orthorhombic Sc8TaSbS4 (Amm2, no. 38) by OFR2 (remark: doubtful: the cell and its end members may not have kept one structure) -> Sc4SbS2–Sc4TaS2 mixing energy (Cmcm endmembers as reference) -12.19 meV per atom